Simulation summary

We ran r²SCAN on an In atom (bonded to 5 O; 3.64 Å from the defect) at interstitial H (charge +1; as a hydroxyl; nearest metals Ga at 2.4 Å, Ga at 2.5 Å, In at 2.5 Å, Ga at 2.6 Å and In at 2.8 Å) in amorphous In-Ga oxide (In:Ga = 1:2) (remark: such values missed their lab check, which had only other elements; a learned potential made the glass) and found that its ¹¹⁵In nuclear quadrupole coupling constant (C_Q) is -98 MHz and its ηQ is 0.74.

We ran r²SCAN on an In atom (bonded to 5 O; 3.71 Å from the defect) at an O vacancy (charge +2; the missing O was bonded to 3 In; nearest metals In at 2.3 Å, In at 2.4 Å, In at 2.5 Å, Zn at 3.2 Å and In at 3.4 Å) in amorphous multicomponent oxide with In, Ga and Zn cations in a mole ratio of 2:1:2 (remark: such values missed their lab check, which had only other elements; a learned potential made the glass; includes a lasting rearrangement of the glass) and found that its ¹¹⁵In nuclear quadrupole coupling constant (C_Q) is -153 MHz and its ηQ is 0.81.

When an In atom (bonded to 6 O; 3.81 Å from the defect) at an O vacancy holding two H (charge 0; as two H on metals; the missing O was bonded to 2 In and 2 Ga; nearest metals In at 1.9 Å, Ga at 2.1 Å, In at 2.1 Å, Ga at 2.9 Å and Ga at 3.4 Å) in amorphous In-Ga oxide (In:Ga = 2:1) is calculated with r²SCAN (remark: such values missed their lab check, which had only other elements; a learned potential made the glass; includes a lasting rearrangement of the glass), the ¹¹⁵In nuclear quadrupole coupling constant (C_Q) is 125 MHz and the ηQ is 0.73.

When an In atom (bonded to 5 O at 2.07 to 2.25 Å) in In-Zn-O in the amorphous phase (In:Zn at. ratio 1:2) (quenched sample no. 6, free of defects) is calculated with r²SCAN (remark: such values missed their lab check, which had only other elements; a learned potential made the glass), the ¹¹⁵In nuclear quadrupole coupling constant (C_Q) is -237 MHz and the ηQ is 0.84.

When an In atom (bonded to 6 O at 2.14 to 2.32 Å) in In-Ga-O in the amorphous phase (In:Ga at. ratio 1:1) (quenched sample no. 8, free of defects) is calculated with HSE06 on r²SCAN geometries (remark: such values missed their lab check, which had only other elements; a learned potential made the glass), the ¹¹⁵In nuclear quadrupole coupling constant (C_Q) is 127 MHz.

We ran HSE06 on r²SCAN geometries on an In atom (bonded to 5 O; 2.28 Å from the defect) at an O vacancy (charge +2; the missing O was bonded to 4 In and 1 Zn; nearest metals In at 2.3 Å, In at 2.3 Å, Zn at 2.4 Å, In at 2.4 Å and In at 2.5 Å) in amorphous In-Zn oxide (In:Zn = 2:1) (remark: such values missed their lab check, which had only other elements; a learned potential made the glass) and found that its ¹¹⁵In nuclear quadrupole coupling constant (C_Q) is 124 MHz.

We ran HSE06 on r²SCAN geometries on an In atom (with a share of the trapped electrons; neighbours O at 2.14, 2.17, 2.24 and 2.24 Å; nearest metal In at 3.09 Å; 1.69 Å from the defect) at an O vacancy (charge 0; the missing O was bonded to 4 In; nearest metals In at 1.7 Å, In at 2.0 Å, In at 2.3 Å, In at 2.7 Å and In at 3.4 Å) in In₂O₃ in the amorphous phase (remark: such values missed their lab check, which had only other elements; a learned potential made the glass) and found that its ¹¹⁵In nuclear quadrupole coupling constant (C_Q) is 151 MHz and its ηQ is 0.47.

When an In atom (bonded to 6 O; 3.73 Å from the defect) at an O vacancy holding two H (charge 0; as two H on metals; the missing O was bonded to 3 In; nearest metals In at 1.8 Å, In at 2.2 Å, In at 2.3 Å, In at 3.1 Å and In at 3.3 Å) in In-Zn-O in the amorphous phase (In:Zn at. ratio 5:1) is calculated with HSE06 on r²SCAN geometries (remark: such values missed their lab check, which had only other elements; a learned potential made the glass; includes a lasting rearrangement of the glass), the ¹¹⁵In nuclear quadrupole coupling constant (C_Q) is -114 MHz.

When an In atom (bonded to 5 O and 1 H; to 5 O without the defect; 1.94 Å from the defect) at interstitial H (charge -1; as H on metal; nearest metals Zn at 1.7 Å, In at 1.9 Å, In at 2.7 Å, In at 3.3 Å and Ga at 3.3 Å) in amorphous In-Ga-Zn oxide (In:Ga:Zn = 5:1:3) is calculated with HSE06 on r²SCAN geometries (remark: such values missed their lab check, which had only other elements; a learned potential made the glass; usually not the lowest form at this charge), the ¹¹⁵In nuclear quadrupole coupling constant (C_Q) is 228 MHz.

We ran r²SCAN on an In atom (bonded to 5 O; 3.35 Å from the defect) at interstitial H (charge -1; as a hydroxyl; nearest metals Zn at 2.5 Å, In at 2.6 Å, In at 2.8 Å, In at 2.9 Å and In at 3.3 Å) in amorphous In-Ga-Zn oxide (In:Ga:Zn = 10:1:1) (remark: such values missed their lab check, which had only other elements; a learned potential made the glass; it may ionize in a larger cell; metals trap two of the electrons, and in HSE06 such forms are almost never as stable as charge +1) and found that its ¹¹⁵In nuclear quadrupole coupling constant (C_Q) is 269 MHz and its ηQ is 0.41.

We ran r²SCAN on an In atom (bonded to 5 O; to 4 O without the defect; 3.85 Å from the defect) at interstitial H (charge -1; as a hydroxyl; nearest metals Ga at 2.5 Å, In at 2.6 Å, In at 2.6 Å, Ga at 2.6 Å and In at 3.1 Å) in amorphous In-Ga-Zn oxide (In:Ga:Zn = 3:1:1) (remark: such values missed their lab check, which had only other elements; a learned potential made the glass; metals trap two of the electrons, and in HSE06 such forms are almost never as stable as charge +1) and found that its ¹¹⁵In nuclear quadrupole coupling constant (C_Q) is -129 MHz and its ηQ is 0.29.

When an In atom (bonded to 4 O; to 5 O without the defect; 2.04 Å from the defect) at an O vacancy with one H 2.5 Å away (charge -1; as H on metal; the missing O was bonded to 4 In; the metals nearest to the vacant site are In at 1.9 Å, In at 2.0 Å, In at 2.0 Å, In at 2.4 Å and In at 3.7 Å) in amorphous multicomponent oxide with In, Ga and Zn cations in a mole ratio of 4:1:1 is calculated with HSE06 on r²SCAN geometries (remark: such values missed their lab check, which had only other elements; a learned potential made the glass; the structure isn't a minimum in HSE06; it may ionize in a larger cell; metals trap two of the electrons, and in HSE06 such forms are almost never as stable as charge +1; includes a lasting rearrangement of the glass), the ¹¹⁵In nuclear quadrupole coupling constant (C_Q) is 197 MHz.

We ran HSE06 on r²SCAN geometries on an In atom (with a share of the trapped electrons; neighbours O at 2.06, 2.17, 2.35 and 2.48 Å; nearest metal In at 2.73 Å; 4.89 Å from the defect) at interstitial H (charge -1; as a hydroxyl; nearest metals Zn at 2.6 Å, In at 2.7 Å, Ga at 2.8 Å, Zn at 2.8 Å and In at 2.8 Å) in amorphous multicomponent oxide with In, Ga and Zn cations in a mole ratio of 5:1:6 (remark: such values missed their lab check, which had only other elements; a learned potential made the glass; it may ionize in a larger cell; metals trap two of the electrons, and in HSE06 such forms are almost never as stable as charge +1) and found that its ¹¹⁵In nuclear quadrupole coupling constant (C_Q) is -409 MHz and its ηQ is 0.70.

When an In atom (bonded to 6 O; 3.52 Å from the defect) at interstitial H (charge -1; as H on metal; nearest metals Ga at 1.5 Å, Ga at 2.2 Å, Ga at 2.6 Å, Ga at 3.2 Å and Ga at 3.3 Å) in amorphous In-Ga oxide (In:Ga = 1:5) is calculated with LAK on r²SCAN geometries (remark: such values missed their lab check, which had only other elements; a learned potential made the glass; usually not the lowest form at this charge), the ¹¹⁵In nuclear quadrupole coupling constant (C_Q) is 194 MHz.

When an In atom (with a share of the trapped electrons; neighbours O at 2.15, 2.21, 2.24, 2.28 and 2.40 Å; nearest metal In at 2.78 Å; 2.86 Å from the defect) at interstitial H (charge -1; as a hydroxyl; nearest metals Ga at 2.3 Å, Zn at 2.5 Å, In at 2.6 Å, In at 2.8 Å and Zn at 2.8 Å) in amorphous multicomponent oxide with In, Ga and Zn cations in a mole ratio of 3:1:2 is calculated with HSE06 on r²SCAN geometries (remark: such values missed their lab check, which had only other elements; a learned potential made the glass; it may ionize in a larger cell; metals trap two of the electrons, and in HSE06 such forms are almost never as stable as charge +1), the ¹¹⁵In nuclear quadrupole coupling constant (C_Q) is -269 MHz and the ηQ is 0.84.

We ran r²SCAN on an In atom (bonded to 5 O; 3.62 Å from the defect) at an O vacancy holding one H (charge +1; as H on metal; the missing O was bonded to 1 In, 1 Ga and 1 Zn; nearest metals Ga at 1.9 Å, In at 2.1 Å, Zn at 2.2 Å, Ga at 3.5 Å and Zn at 3.6 Å) in amorphous In-Ga-Zn oxide (In:Ga:Zn = 1:4:1) (remark: such values missed their lab check, which had only other elements; a learned potential made the glass) and found that its ¹¹⁵In nuclear quadrupole coupling constant (C_Q) is 168 MHz and its ηQ is 0.50.

When an In atom (bonded to 6 O at 2.06 to 2.47 Å) in In-Ga-O in the amorphous phase (In:Ga at. ratio 3:1) (quenched sample no. 7, free of defects) is calculated with r²SCAN (remark: such values missed their lab check, which had only other elements; a learned potential made the glass), the ¹¹⁵In nuclear quadrupole coupling constant (C_Q) is 330 MHz and the ηQ is 0.22.

When an In atom (bonded to 6 O; 3.07 Å from the defect) at interstitial H (charge -1; as H on metal; nearest metals Ga at 1.6 Å, In at 2.6 Å, Ga at 2.7 Å, Zn at 2.7 Å and Ga at 2.8 Å) in amorphous multicomponent oxide with In, Ga and Zn cations in a mole ratio of 2:1:1 is calculated with HSE06 on r²SCAN geometries (remark: such values missed their lab check, which had only other elements; a learned potential made the glass; usually not the lowest form at this charge), the ¹¹⁵In nuclear quadrupole coupling constant (C_Q) is 102 MHz.

We ran HSE06 on r²SCAN geometries on an In atom (bonded to 6 O; 3.58 Å from the defect) at an O vacancy (charge 0; the missing O was bonded to 1 In and 2 Ga; nearest metals In at 1.6 Å, Ga at 1.8 Å, Ga at 2.1 Å, In at 2.9 Å and In at 3.6 Å) in amorphous In-Ga-Zn oxide (In:Ga:Zn = 2:3:1) (remark: such values missed their lab check, which had only other elements; a learned potential made the glass; the sign means little, as η is near 1) and found that its ¹¹⁵In nuclear quadrupole coupling constant (C_Q) is 70 MHz.

When an In atom (bonded to 5 O; 3.73 Å from the defect) at an O vacancy with one H 4.0 Å away (charge -1; as H on metal; the missing O was bonded to 2 Ga and 2 Zn; the metals nearest to the vacant site are Ga at 1.3 Å, Zn at 1.8 Å, Zn at 2.0 Å, Zn at 3.1 Å and Ga at 3.6 Å) in amorphous multicomponent oxide with In, Ga and Zn cations in a mole ratio of 1:3:6 is calculated with HSE06 on r²SCAN geometries (remark: such values missed their lab check, which had only other elements; a learned potential made the glass; metals trap two of the electrons, and in HSE06 such forms are almost never as stable as charge +1; includes a lasting rearrangement of the glass), the ¹¹⁵In nuclear quadrupole coupling constant (C_Q) is 264 MHz.

We ran r²SCAN on an In atom (bonded to 5 O at 2.09 to 2.19 Å) in In-Zn-O in the amorphous phase (In:Zn at. ratio 1:1) (quenched sample no. 6, free of defects) (remark: such values missed their lab check, which had only other elements; a learned potential made the glass) and found that its ¹¹⁵In nuclear quadrupole coupling constant (C_Q) is 325 MHz and its ηQ is 0.07.

When an In atom (bonded to 6 O; 3.25 Å from the defect) at interstitial H (charge -1; as H on metal; nearest metals Zn at 1.7 Å, Zn at 1.7 Å, Zn at 2.6 Å, In at 2.6 Å and In at 3.3 Å) in amorphous In-Zn oxide (In:Zn = 1:5) is calculated with LAK on r²SCAN geometries (remark: such values missed their lab check, which had only other elements; a learned potential made the glass; usually not the lowest form at this charge), the ¹¹⁵In nuclear quadrupole coupling constant (C_Q) is 132 MHz.

We ran LAK on r²SCAN geometries on an In atom (bonded to 6 O; 2.65 Å from the defect) at interstitial H (charge +1; as a hydroxyl; nearest metals Zn at 2.3 Å, Ga at 2.5 Å, Ga at 2.6 Å, In at 2.6 Å and In at 2.9 Å) in amorphous multicomponent oxide with In, Ga and Zn cations in a mole ratio of 2:1:3 (remark: such values missed their lab check, which had only other elements; a learned potential made the glass) and found that its ¹¹⁵In nuclear quadrupole coupling constant (C_Q) is 212 MHz.

When an In atom (with a share of the trapped electrons; neighbours O at 2.07, 2.18, 2.20, 2.37 and 2.37 Å; nearest metal In at 2.83 Å; 2.79 Å from the defect) at interstitial H (charge -1; as a hydroxyl; nearest metals Zn at 2.5 Å, Zn at 2.6 Å, In at 2.8 Å, Ga at 2.9 Å and Zn at 3.1 Å) in amorphous InGaZnO4 of low density (5.24 g/cm³) is calculated with HSE06 on r²SCAN geometries (remark: such values missed their lab check, which had only other elements; a learned potential made the glass; the structure isn't a minimum in HSE06; metals trap two of the electrons, and in HSE06 such forms are almost never as stable as charge +1), the ¹¹⁵In nuclear quadrupole coupling constant (C_Q) is -211 MHz and the ηQ is 0.33.